DFT results

- N adsorbed on clean Ni(100), coverage 16.7 nm⁻², 0.96 nm² surface cell: r2SCAN+rVV10 (remark: a rebuilt layer, which a real surface needn't reach; from a provisional projection; its electronic state is in doubt) mean N-Ni ICOHP for added nitrogen bonded to 5 Ni -3.49 eV, mean N-Ni bond order (ICOBI) for added N bonded to 5 Ni 0.44